At the r²SCAN level, SnPb4S3Te2 (Imm2) (remark: doubtful: the cells may differ in a second way, such as a distortion that only some of them made, so their differences needn't come from the stated change) shows a mean electron mass of 0.17 electron masses.
According to r²SCAN, NbTaLu2O8 (P2) has a density of 8.801 g/cm³, a mean distance to the nearest neighbour of 1.963 Å, a lattice constant a of 5.055 Å, a lattice constant b of 5.384 Å, a lattice constant c of 5.239 Å and a β of the conventional cell of 95.84 °.
According to r²SCAN, Fe4Ga3 (I4/mmm) has a density of states within about 0.2 eV of the Fermi level of 0.491 states/eV per atom, a spin polarisation near the Fermi level of -38.78 % and a largest spin moment on one atom of 2.720 μB.
According to r²SCAN, PbSe2 (I4/mcm) (+0.75% uniaxial strain along [100]) (remark: doubtful: the cell may not be fully relaxed; without LO-TO splitting) has a top optical phonon of 271 cm⁻¹.